Simulation summary

Formula	Symmetry	Case	Method	Remark	Result
aminated monoclinic HfO2(001) with 3.8 × 10¹⁴ cm⁻² bridging NH2 and 3.8 × 10¹⁴ cm⁻² bridging OH	-	Mo atom (in ClMoO2; bonded to 2 O and Cl, and to N and O of the surface) of the adsorbed product of the step N-H* + MoO2Cl2 → N-MoO2Cl* + HCl, areal coverage of 0.95 per square nanometer	r²SCAN on r²SCAN+rVV10 geometries	the surface is metastable, as it has a lower form; the product may have lower forms; less sure, as electrons probably drifted into a level that the hole pulls down	Bader atomic charge q(Mo) in the core-hole final state, hole charge counted 2.21 e; Bader electron gain ΔN of the adsorbate in response to core ionization (overestimates the transferred charge) 0.63
bare Mo(110)	-	surface Mo atom (bonded to 10 Mo, and to Si of the adsorbate; level with the adsorbate-free surface's top heavy atom; one of 2 alike) beside reacted SiH3Cl (split into SiH2 (on Mo), H (on Mo) and Cl (on Mo)), coverage 0.89 per nm²	r²SCAN on r²SCAN+rVV10 geometries	other products may be lower	Bader charge on Mo in the ground state 0.01 e; Bader atomic charge q(Mo) in the core-hole final state, hole charge counted -0.47 e; full span of initial-state Mo 3d5/2 XPS shifts within the set of like atoms (highest − lowest) 0.21 eV
Mo interstitial in a-WO3	-	charge +6 e, most stable site in each amorphous cell, cell-averaged	r2SCAN	a learned potential made the glass	net Bader charge of Mo 2.80 e; total spin magnetic moment 0.0 Bohr magnetons
2H-MoS2	P63/mmc	Nb on Mo's site next to a vacancy of S, 2H polytype, at the measured lattice, charge -1, atom: Mo with 5 S at 2.37 to 2.40 Å, 2.4 Å from the defect	r2SCAN	the vacancy's electrons may be shared out unevenly	ground-state Bader charge of Mo 1.02 e; Bader charge difference Δq of Mo (defective minus pristine crystal) -0.22 e
an extra Mo atom in amorphous Sc2O3	-	charge +6, mean over cells' lowest sites	r2SCAN	a learned potential made the glass	net Bader charge of Mo 2.85 e; total spin magnetic moment 0.0 Bohr magnetons